We ran r²SCAN on Ta3Ni4 [I4/mmm] and found that its real dielectric function ε_1(633 nm) is 16 and its imaginary part of the dielectric function at 633 nm is 24. We ran r²SCAN on HfTiZn2 [P4/mmm] and found that its real dielectric function ε_1(633 nm) is -1.1 and its imaginary part of the dielectric function at 633 nm is 18.